compound & symmetry & functional & result \\
\hline
tetragonal La₂Pd₃InGe₄ & P-4m2 & DFT-r2SCAN & electrons per atom (filled shells, In 5s) 1.0; band centre from the Fermi level (filled shells, In 5s) -6.65 eV; electrons per atom (filled shells, In 5p) 2.0; band centre from the Fermi level (filled shells, In 5p) -4.14 eV; electrons per atom (filled shells, Ge 4s) 1.4; band centre from the Fermi level (filled shells, Ge 4s) -8.78 eV \\
hexagonal Y₃Ru₃Ge₂Si & P-62m & DFT-r2SCAN & electrons per atom (filled shells, Ge 4p) 3.0; band centre from the Fermi level (filled shells, Ge 4p) -2.38 eV; electrons per atom (filled shells, Si 3p) 2.7; band centre from the Fermi level (filled shells, Si 3p) -3.73 eV \\
CoSnF6 & R-3 & r2SCAN+U & electrons per atom (filled shells, Co 3d) 7.1; band centre from the valence band top (filled shells, Co 3d) -2.00 eV; electrons per atom (filled shells, Sn 5s) 0.5; band centre from the valence band top (filled shells, Sn 5s) -7.91 eV; electrons per atom (filled shells, Sn 5p) 0.6; band centre from the valence band top (filled shells, Sn 5p) -5.39 eV \\
monoclinic KAg₂CuTe₂ & C2/m & r2SCAN+rVV10 & electrons per atom (filled shells, K 3p) 6.0; band centre from the valence band top (filled shells, K 3p) -14.81 eV; electrons per atom (filled shells, Ag 4d) 9.9; band centre from the valence band top (filled shells, Ag 4d) -4.79 eV; electrons per atom (filled shells, Cu 3d) 9.8; band centre from the valence band top (filled shells, Cu 3d) -2.42 eV \\
monoclinic Cs₄Au₂HBr & P2/m & r2SCAN+rVV10 & electrons per atom (filled shells, Cs 5p) 6.0; band centre from the valence band top (filled shells, Cs 5p) -8.25 eV; electrons per atom (filled shells, Au 5d) 10; band centre from the valence band top (filled shells, Au 5d) -1.96 eV; electrons per atom (filled shells, H 1s) 1.6; band centre from the valence band top (filled shells, H 1s) -0.22 eV \\
monoclinic BaPtO₃ & C2/m & DFT-r2SCAN & electrons per atom (filled shells, Ba 5p) 5.9; band centre from the valence band top (filled shells, Ba 5p) -11.85 eV; electrons per atom (filled shells, Pt 5d) 7.7; band centre from the valence band top (filled shells, Pt 5d) -3.96 eV; electrons per atom (filled shells, O 2p) 5.0; band centre from the valence band top (filled shells, O 2p) -3.40 eV \\
cubic ScHfNiRh & F-43m & DFT-r2SCAN & electrons per atom (filled shells, Sc 3d) 1.8; band centre from the Fermi level (filled shells, Sc 3d) -2.68 eV; electrons per atom (filled shells, Hf 5d) 3.0; band centre from the Fermi level (filled shells, Hf 5d) -2.87 eV; electrons per atom (filled shells, Ni 3d) 8.9; band centre from the Fermi level (filled shells, Ni 3d) -2.15 eV \\
orthorhombic Y₆Ag₅Sb & Immm & DFT-r2SCAN & electrons per atom (filled shells, Sb 5p) 3.9; band centre from the Fermi level (filled shells, Sb 5p) -3.31 eV \\
monoclinic ordered K₀.₅Na₁.₅AuSb & Pm & r2SCAN+rVV10 & electrons per atom (filled shells, K 3p) 6.0; band centre from the valence band top (filled shells, K 3p) -14.34 eV; electrons per atom (filled shells, Au 5d) 9.8; band centre from the valence band top (filled shells, Au 5d) -3.91 eV; electrons per atom (filled shells, Sb 5s) 1.7; band centre from the valence band top (filled shells, Sb 5s) -8.66 eV \\
tetragonal Ca₂As₂Te & I4/mmm & r2SCAN+rVV10 & electrons per atom (filled shells, As 4s) 1.8; band centre from the Fermi level (filled shells, As 4s) -10.53 eV; electrons per atom (filled shells, As 4p) 3.8; band centre from the Fermi level (filled shells, As 4p) -2.70 eV; electrons per atom (filled shells, Te 5s) 1.9; band centre from the Fermi level (filled shells, Te 5s) -11.06 eV \\
monoclinic RbZnInI₄ & P2₁/m & r2SCAN+rVV10 & electrons per atom (filled shells, In 5p) 0.9; electrons per atom (filled shells, I 5p) 5.5; band centre from the valence band top (filled shells, I 5p) -1.54 eV \\
hexagonal HfV₆P₄ & P-6m2 & DFT-r2SCAN & electrons per atom (filled shells, Hf 5d) 3.2; band centre from the Fermi level (filled shells, Hf 5d) -3.28 eV; electrons per atom (filled shells, V 3d) 4.1; band centre from the Fermi level (filled shells, V 3d) -2.15 eV; electrons per atom (filled shells, P 3p) 3.7; band centre from the Fermi level (filled shells, P 3p) -4.83 eV \\
orthorhombic CsCeMnO₃ & Cmcm & r2SCAN+U & electrons per atom (filled shells, Cs 5p) 5.9; band centre from the valence band top (filled shells, Cs 5p) -10.32 eV; electrons per atom (filled shells, Ce 5d) 1.3; band centre from the valence band top (filled shells, Ce 5d) -4.73 eV; electrons per atom (filled shells, Ce 4f) 1.2; band centre from the valence band top (filled shells, Ce 4f) -0.41 eV \\
Na6CoBr6Cl2 & R-3m & r2SCAN+U+rVV10 & electrons per atom (filled shells, Co 3d) 7.3; band centre from the valence band top (filled shells, Co 3d) -3.15 eV; electrons per atom (filled shells, Br 4p) 5.7; band centre from the valence band top (filled shells, Br 4p) -1.37 eV; electrons per atom (filled shells, Cl 3p) 5.8; band centre from the valence band top (filled shells, Cl 3p) -1.49 eV \\
orthorhombic SrPtZn₂ & Pnma & DFT-r2SCAN & electrons per atom (filled shells, Pt 5d) 9.4; band centre from the Fermi level (filled shells, Pt 5d) -3.34 eV; electrons per atom (filled shells, Zn 3d) 10; band centre from the Fermi level (filled shells, Zn 3d) -7.41 eV \\
monoclinic K₂HfF₆ & C2/c & DFT-r2SCAN & electrons per atom (filled shells, K 3p) 6.0; band centre from the valence band top (filled shells, K 3p) -9.48 eV; electrons per atom (filled shells, Hf 5d) 1.4; band centre from the valence band top (filled shells, Hf 5d) -2.98 eV; electrons per atom (filled shells, F 2p) 5.6; band centre from the valence band top (filled shells, F 2p) -1.61 eV \\
tetragonal Ti₂PtGa & P4/mmm & DFT-r2SCAN & electrons per atom (filled shells, Ti 3d) 2.9; band centre from the Fermi level (filled shells, Ti 3d) -1.88 eV; electrons per atom (filled shells, Pt 5d) 8.9; band centre from the Fermi level (filled shells, Pt 5d) -3.98 eV; electrons per atom (filled shells, Ga 4s) 1.2; band centre from the Fermi level (filled shells, Ga 4s) -7.13 eV \\
trigonal Ba₂MnF₆ & P-3m1 & r2SCAN+U & electrons per atom (filled shells, Ba 5p) 5.9; band centre from the valence band top (filled shells, Ba 5p) -11.53 eV; electrons per atom (filled shells, Mn 3d) 5.2; band centre from the valence band top (filled shells, Mn 3d) -1.81 eV; electrons per atom (filled shells, F 2p) 5.8; band centre from the valence band top (filled shells, F 2p) -4.05 eV \\
AgPtAsS2 & Cmc21 & DFT-r2SCAN & electrons per atom (filled shells, Ag 4d) 9.8; band centre from the valence band top (filled shells, Ag 4d) -3.77 eV; electrons per atom (filled shells, Pt 5d) 8.6; band centre from the valence band top (filled shells, Pt 5d) -4.63 eV; electrons per atom (filled shells, As 4s) 1.7; band centre from the valence band top (filled shells, As 4s) -12.00 eV \\
cubic ordered Ba₀.₁₂₅Sr₀.₈₇₅TiO₃ & Pm-3m & DFT-r2SCAN & electrons per atom (filled shells, Ba 5p) 5.9; band centre from the valence band top (filled shells, Ba 5p) -10.17 eV; electrons per atom (filled shells, Ti 3d) 2.0; band centre from the valence band top (filled shells, Ti 3d) -3.34 eV; electrons per atom (filled shells, O 2p) 5.1; band centre from the valence band top (filled shells, O 2p) -2.26 eV \\
rhombohedral Fe₃Co₄ & R-3m & DFT-r2SCAN & electrons per atom (filled shells, Fe 3d) 6.7; band centre from the Fermi level (filled shells, Fe 3d) -3.31 eV; electrons per atom (filled shells, Co 3d) 7.8; band centre from the Fermi level (filled shells, Co 3d) -2.97 eV \\
NpIBrF & R3m & r2SCAN+rVV10 & electrons per atom (filled shells, Np 6d) 1.3; band centre from the valence band top (filled shells, Np 6d) -4.03 eV; electrons per atom (filled shells, Np 5f) 4.2; band centre from the valence band top (filled shells, Np 5f) -0.14 eV; electrons per atom (filled shells, I 5p) 5.2; band centre from the valence band top (filled shells, I 5p) -2.16 eV \\
tetragonal LaPt₄In₆ & I-42m & DFT-r2SCAN & electrons per atom (filled shells, In 5s) 1.2; band centre from the Fermi level (filled shells, In 5s) -5.81 eV; electrons per atom (filled shells, In 5p) 2.0; band centre from the Fermi level (filled shells, In 5p) -3.27 eV \\
tetragonal ScHfFeCo & P4mm & DFT-r2SCAN & electrons per atom (filled shells, Co 3d) 7.9; band centre from the Fermi level (filled shells, Co 3d) -2.02 eV \\
trigonal ordered Ta₁.₅Nb₀.₅InC & P3m1 & DFT-r2SCAN & electrons per atom (filled shells, Ta 5d) 3.9; band centre from the Fermi level (filled shells, Ta 5d) -3.52 eV; electrons per atom (filled shells, Nb 4d) 4.1; band centre from the Fermi level (filled shells, Nb 4d) -3.22 eV; electrons per atom (filled shells, In 5s) 1.1; band centre from the Fermi level (filled shells, In 5s) -6.35 eV \\
trigonal Ag₂Au₄Zn₉ & P-3m1 & DFT-r2SCAN & electrons per atom (filled shells, Ag 4d) 9.9; band centre from the Fermi level (filled shells, Ag 4d) -5.29 eV; electrons per atom (filled shells, Au 5d) 9.8; band centre from the Fermi level (filled shells, Au 5d) -5.32 eV; electrons per atom (filled shells, Zn 3d) 10; band centre from the Fermi level (filled shells, Zn 3d) -8.00 eV \\
trigonal K₃Ag₂PdCl₉ & P-3m1 & r2SCAN+rVV10 & electrons per atom (filled shells, Cl 3p) 5.5; band centre from the Fermi level (filled shells, Cl 3p) -2.77 eV \\
PoI & C2/m & r2SCAN+rVV10 & electrons per atom (filled shells, Po 6p) 3.7; band centre from the valence band top (filled shells, Po 6p) -2.92 eV; electrons per atom (filled shells, I 5p) 5.3; band centre from the valence band top (filled shells, I 5p) -1.78 eV \\
monoclinic La(SO₄)Cl & P2₁/c & DFT-r2SCAN & electrons per atom (filled shells, Cl 3p) 5.4; band centre from the valence band top (filled shells, Cl 3p) -1.16 eV; electrons per atom (filled shells, O 2p) 4.8; band centre from the valence band top (filled shells, O 2p) -2.86 eV \\
hexagonal EuPd₃Al₂ & P6/mmm & DFT-r2SCAN & electrons per atom (filled shells, Eu 5d) 1.5; band centre from the Fermi level (filled shells, Eu 5d) -3.26 eV; electrons per atom (filled shells, Eu 4f) 6.8; band centre from the Fermi level (filled shells, Eu 4f) -0.33 eV; electrons per atom (filled shells, Pd 4d) 9.3; band centre from the Fermi level (filled shells, Pd 4d) -3.67 eV \\
C6H6NBr & P21/m & r2SCAN+rVV10 & electrons per atom (filled shells, Br 4p) 5.1; band centre from the valence band top (filled shells, Br 4p) -1.95 eV \\
hexagonal MoRu₇ & P-6m2 & DFT-r2SCAN & electrons per atom (filled shells, Mo 4d) 5.1; band centre from the Fermi level (filled shells, Mo 4d) -2.92 eV; electrons per atom (filled shells, Ru 4d) 7.1; band centre from the Fermi level (filled shells, Ru 4d) -3.05 eV \\